Within r2SCAN+rVV10, orthorhombic B2SO6 [Ibam, no. 72] is found to have a rigidity modulus of 56 GPa and a Young's modulus (Y) of 138 GPa.
monoclinic ZnSc3GaAl2O10 [C2/c, no. 15] was studied in r2SCAN meta-GGA, where its rigidity modulus equals 82 GPa and its Young's modulus (Y) equals 212 GPa.
Within r2SCAN meta-GGA, NbMnSb [P4/nmm] is found to have a rigidity modulus of 30 GPa and a Young's modulus (Y) of 81.4 GPa.
Within r2SCAN+rVV10, monoclinic Na13Ta3W2Se20 [Cc, no. 9] is found to have a rigidity modulus of 7 GPa and a Young's modulus (Y) of 19 GPa.
C54 titanium digermanide [Fddd, no. 70] was studied in DFT-LDA, where its rigidity modulus equals 99 GPa and its Young's modulus (Y) equals 238 GPa.
Within r2SCAN meta-GGA, TiWN2 [P63/mmc] is found to have a rigidity modulus of 218 GPa and a Young's modulus (Y) of 537 GPa.
trigonal MnRuRh2GaSi [P3m1, no. 156] was studied in r2SCAN meta-GGA, where its rigidity modulus equals 102 GPa and its Young's modulus (Y) equals 265 GPa.
tetragonal KLaFe2Co2As4 [P-4m2, no. 115] was studied in r2SCAN meta-GGA, where its rigidity modulus equals 30 GPa and its Young's modulus (Y) equals 75 GPa.